Calculated properties

* HfFeCo4 (space group F-43m), Co-site Ni, 1 in 16: HSE06 (remark: doubtful: the cells may be in different spin or electronic states, so their differences needn't come from the stated change) substitution energy E_sub -0.65 eV
* Sn2Si6C5Ge3 (space group Pm): HISS density of electronic states g(E) within roughly 0.4 eV on either side of the Fermi level 0.107 states/eV per atom
* Ta2RuCo5 (space group Cmmm), Ta-site W, 1 in 8: PBEsol density of electronic states g(E) within roughly 0.4 eV on either side of the Fermi level 1.064 states/eV per atom
* Ca2MgS3 (space group Immm): HSE06 unit-cell edge length a 3.896 Å, unit cell dimension b 5.595 Å, lattice constant c 11.72 Å, ρ 2.608 g/cm^3, average nearest-neighbor distance 2.710 Å, average distance from S to its 6 nearest neighbors 2.773 Å